Computed values

[PBEsol on rescaled r2SCAN geometries] MoP in P-6m2, free-standing 3.98 nm thick (0001) film, 25 atomic layers, both faces Mo-terminated, 300 K, current along [11-20] (remark: not checked against measurements): G_ball/W (ΔEF = -0.2 eV) = 30.3 G₀/nm, G_ball/W (ΔEF = -0.1 eV) = 31.4 G₀/nm, G_ball/W (ΔEF = +0.1 eV) = 29.6 G₀/nm, G_ball/W (ΔEF = +0.2 eV) = 28.6 G₀/nm
[harmonic transition-state theory on r2SCAN+rVV10//rev-vdW-DF2] conversion of the SiCl3OC(CH3)(CHC(CH3)(O)) adsorbate to acetylacetonate and SiCl3 adspecies at the Si-terminated (011) face of PtSi (Miller indices for a unit cell with b < a < c), acac: acetylacetonate (remark: the same calculation in rev-vdW-DF2 missed its lab check on barriers; only an estimate, as no saddle converged): log10 kb (s⁻¹ per site, unit coverages) at 300 °C = -1.9, log10 of the fraction of gas-phase collisions with the surface that lead to reaction at 300 °C = 0.0
[rev-vdW-DF2] SiBr3I adsorbed on Si-terminated tetragonal MoSi2(112) (remark: an adsorbate has partly split): shortest adsorbate-to-substrate Br–Si bond distance = 2.33 Å, shortest adsorbate-to-substrate I–Si bond distance = 2.61 Å, longest bromine-silicon bond length in the adsorbate = 2.86 Å, Si-I bond length of the adsorbed species = 2.90 Å
[r2SCAN on r2SCAN+rVV10 geometries] bare α-Al2O3(0001), C atom (in C2H5; bonded to 3 H and C) of reacted GaEt3 (split into C4H10Ga (on Al and O) and C2H5 (on Al)), coverage 0.73 per nm² (remark: other products may be lower): initial-state Bader charge of C (no core hole) = 0.02 e, final-state partial charge on C from Bader analysis, including the charge of the core hole = -1.09 e, Bader electrons gained by the adsorbate upon core-hole creation (overestimates the charge transfer) = 0.10
[ωB97M-V/SMD//B3LYP-D4] breaking of the Si-O bond in a cluster model of SiO2, Si(OH)3-OSiH3, on reaction with H2SO4 in the aqueous phase, associative reaction path, 1 M etchant as a preformed complex, 3 added explicit waters (remark: this method missed its lab check): ΔG(separated reactants → reactant complex) at 25 °C = 13.4 kJ/mol, ΔG(INT) vs. separated reactants (adduct, 25 °C) = 61.2 kJ/mol, Gibbs energy at 25 °C of the second transition state, where the silicon–oxygen bond breaks, referenced to infinitely separated reactants = 65.8 kJ/mol, free energy of the product complex with respect to the isolated reactants at 25 °C = 37.7 kJ/mol
[PBEsol ΔSCF on HSE06 geometries] HfO2/nitrided-SiO2 gate stack on Si(001), O atom (bonded to 2 Si at 1.65 to 1.66 Å with an angle of 142°; 1.7 Å from the defect's centre; 0.1 Å into the amorphous SiO2 from the Si/SiO2 interface at the channel's upper face) at a Si dangling bond (backed by two Si and one O) (charge 0; spin moment 1 μB; 0.4 Å into the Si from the Si/SiO2 interface at the channel's upper face) in a stack (remark: atoms' shifts narrowly missed their lab check; one small model of the interface): initial-state part of the O 1s shift (relative to the mean line inside the amorphous SiO2 on the channel's upper face without the defect) = 0.19 eV, final-state (screening) part of the O 1s shift (relative to the mean line inside the amorphous SiO2 on the channel's upper face without the defect) = -1.08 eV
[r2SCAN+rVV10] Re(0001) with 1.0×10¹⁴ F/cm² on its terrace, etch step *ReF + *F → ReF2(g) (the Re is an adatom, and takes F from the terrace), 1.05 nm² surface cell (remark: not checked against measurements; a higher saddle may lie on the way; the open-shell product is less sure): largest cumulative energy rise from any state to a later one on the reaction and desorption pathway = 5.68 eV
[ωB97M-V//ωB97X-D3(BJ)] formation of the C2F3⁻ product ion from gas-phase CF2CFCF2⁻ by CF2 loss, parent molecule: pentafluoroallyl radical (remark: not checked against measurements): energy change on dissociation at 0 K = 2.28 eV
[r2SCAN+rVV10] N-doped 180° (010) domain wall (N on the O site) in the polar orthorhombic Pca2_1 phase of HfO2, tetragonal order retained and polar layers in registry across the DW, defect charge -1, site (0.25, 0.75, 0.25) of the nonpolar reference cell, O site coordination 3, 1 defect/53 Å² of DW (remark: not checked against measurements; uncorrected for its images' field, which can attract the wall): absolute domain-to-domain energy difference of the defect = 0.000 eV
[ωB97X-D3(BJ)] gaseous LaCl2⁻, singlet, anion of: lanthanum dichloride: La–Cl interatomic distance (central atom to ligand) = 2.641 Å, θ_Cl-La-Cl = 127 degrees
[RPBE//r2SCAN+rVV10] β-ZrF4 (100) surface, ligand transfer F* + Si(CH3)3(NMe2) → NMe2* + SiF(CH3)3, which hands NMe2 to a top Zr atom (originally bonded to 6 F), 1.54 nm² surface cell (remark: r2SCAN+rVV10 missed its lab check on barriers; a lower path may exist): reaction barrier with respect to the adsorbed reactant = 1.18 eV, TS energy relative to separated reactants = 1.49 eV, Ea,rev (from the adsorbed products) = 0.88 eV, largest cumulative energy rise from any state to a later one on the reaction and desorption pathway = 1.49 eV
[r2SCAN on r2SCAN+rVV10 geometries] Si(100)-(2×1) with two H atoms per dimer, one at each end, surface Si atom (bonded to 3 Si, and to Al of the adsorbate; 0.1 Å above the adsorbate-free surface's top heavy atom) beside reacted Al(NMe2)3 (turned into C6H19AlN3 (with H from the slab, on Si)), coverage = 0.85/nm2 (remark: other products may be lower): initial-state Bader charge of Si (no core hole) = -0.34 e, final-state partial charge on Si from Bader analysis, including the charge of the core hole = -1.48 e